Simulation summary

At the LDA level, Ag8Ti (I4/mmm) shows a V/N of 16 Å^3/atom.

According to r²SCAN, WV2O8 (Cmm2) ((001) biaxial strain, ε = -0.5%) has a V/N of 13 Å^3/atom.